Computed values

We ran PBEsol on Cu substituting for Mg in CdMg2O3 in I-4m2 (10% Cu) and found that its net spin magnetization integrated over the cell is 1 μ_B and its maximum local spin moment is 0.719 μ_B. When a Sb substitutional on Te in WMoS3Te in P3m1 (1 out of 4) is calculated with PBE (remark: doubtful: the moment doesn't fit the electron count, so bands are partly filled on this k-mesh), the net spin magnetization integrated over the cell is 0.614 μ_B and the maximum local spin moment is 0.092 μ_B. When Cl substituting for Te (site 1 of 3) in TiMoSeTe3 in P3m1 (16.7% Cl) is calculated with rev-vdW-DF2 (remark: doubtful), the net spin magnetization integrated over the cell is 0.927 μ_B and the maximum local spin moment is 0.669 μ_B. We ran PBE on a neutral Mn-on-Ti antisite in pyrophanite (MnTiO3) in R-3 (40-atom cell) and found that its net spin magnetization integrated over the cell is 3 μ_B and its maximum local spin moment is 4.329 μ_B. We ran HSE06 on a neutral Cd-site vacancy in wurtzite cadmium oxide in P63mc (36 atoms/cell) and found that its net spin magnetization integrated over the cell is 2 μ_B and its maximum local spin moment is 0.410 μ_B. When a Sb substitutional on S (site 2 of 2) in ordered MoS0.5Se1.5 in P3m1 (1 out of 6) is calculated with PBE+D3(BJ) (remark: doubtful), the net spin magnetization integrated over the cell is 0.221 μ_B and the maximum local spin moment is 0.027 μ_B. We ran LDA on an In substitutional on Si in beta-silicon nitride in P63/m (1 out of 12) (remark: doubtful: the moment doesn't fit the electron count, so bands are partly filled on this k-mesh) and found that its net spin magnetization integrated over the cell is 0.638 μ_B and its maximum local spin moment is 0.065 μ_B. When a neutral N-site vacancy (site 4 of 6) in ordered Ga0.5Al0.5N in Cm (24 atoms/cell) is calculated with PBEsol (remark: doubtful), the net spin magnetization integrated over the cell is 0.021 μ_B and the maximum local spin moment is 0.004 μ_B. We ran r2SCAN on a Sb substitutional on Ge (site 1 of 3) in ordered Ge1.5Si1.5N4 in Cc (1 out of 6) and found that its net spin magnetization integrated over the cell is 1 μ_B and its maximum local spin moment is 0.149 μ_B. When a neutral Cu-site vacancy in CuAlTi2O6 in R3 (40 atoms/cell) is calculated with r2SCAN, the net spin magnetization integrated over the cell is 1 μ_B and the maximum local spin moment is 0.292 μ_B. We ran r2SCAN on Cd substituting for Al in LaYAl2O6 in R32 (1 in 8) and found that its net spin magnetization integrated over the cell is 1 μ_B. When a Hf substitutional on Ti (site 1 of 2) in MnNiTi2O6 in R3 (1 out of 8) is calculated with MS2 (remark: not the ground state), the net spin magnetization integrated over the cell is 28 μ_B and the maximum local spin moment is 4.379 μ_B. When a S substitutional on F in α-calcium fluoride (1 out of 16) is calculated with PBE0, the net spin magnetization integrated over the cell is 1 μ_B and the maximum local spin moment is 0.513 μ_B. When a neutral Zn-site vacancy (site 1 of 2) in ordered Mg0.2Zn0.8O in Imm2 (30 atoms/cell) is calculated with PBEsol (remark: doubtful: the moment doesn't fit the electron count, so bands are partly filled on this k-mesh), the net spin magnetization integrated over the cell is 1.76 μ_B and the maximum local spin moment is 0.242 μ_B. We ran LAK on Br substituting for Te in Mg2TeSe in P-4m2 (1 in 8) (remark: doubtful: the moment doesn't fit the electron count, so bands are partly filled on this k-mesh) and found that its net spin magnetization integrated over the cell is 0.752 μ_B and its maximum local spin moment is 0.015 μ_B. When a neutral Al-site vacancy (next to 3 As and 1 P) in Ga2Al2P3As in R3m (32 atoms/cell) is calculated with r2SCAN (remark: doubtful: the moment doesn't fit the electron count, so bands are partly filled on this k-mesh), the net spin magnetization integrated over the cell is 1.141 μ_B and the maximum local spin moment is 0.226 μ_B. We ran r2SCAN on a neutral Ga-site vacancy (site 5 of 5) in InGa5PAs5 in P3m1 (36 atoms/cell) (remark: doubtful: the moment doesn't fit the electron count, so bands are partly filled on this k-mesh) and found that its net spin magnetization integrated over the cell is 0.845 μ_B and its maximum local spin moment is 0.057 μ_B. We ran PBEsol on a Ti substitutional on vanadium (8-fold site) in gamma-LiV2O5 (1 out of 8) and found that its net spin magnetization integrated over the cell is 2.999 μ_B and its maximum local spin moment is 0.806 μ_B. When a Ti substitutional on Sc in ordered Sc0.5In0.5N in P4/mmm (1 out of 8) is calculated with PBE (remark: doubtful), the net spin magnetization integrated over the cell is 0.311 μ_B and the maximum local spin moment is 0.112 μ_B. When a neutral As-site vacancy (site 5 of 6) in ordered Ga0.5Al0.5As in P3m1 (36 atoms/cell) is calculated with r2SCAN+D3(BJ) (remark: doubtful: the moment doesn't fit the electron count, so bands are partly filled on this k-mesh), the net spin magnetization integrated over the cell is 0.868 μ_B and the maximum local spin moment is 0.090 μ_B. We ran PBE on a Bi substitutional on Mn in manganese sulfide (MnS) in R-3m (1 out of 14) and found that its net spin magnetization integrated over the cell is 4 μ_B and its maximum local spin moment is 4.057 μ_B. When a Ti substitutional on In in NaInSe2 in R-3m (25% Ti doping) is calculated with PBEsol (remark: doubtful: the moment doesn't fit the electron count, so bands are partly filled on this k-mesh), the net spin magnetization integrated over the cell is 0.725 μ_B and the maximum local spin moment is 0.510 μ_B. When a N substitutional on O (next to 1 Ga and 3 In) in IGZO (InGaZnO4) in R3m (1 out of 16) is calculated with PBEsol, the net spin magnetization integrated over the cell is 1 μ_B and the maximum local spin moment is 0.482 μ_B. We ran LDA on a neutral Y-site vacancy (site 3 of 3) in Y3Sc2GaN6 in P3m1 (36 atoms/cell) (remark: doubtful: the moment doesn't fit the electron count, so bands are partly filled on this k-mesh) and found that its net spin magnetization integrated over the cell is 1.7 μ_B and its maximum local spin moment is 0.297 μ_B.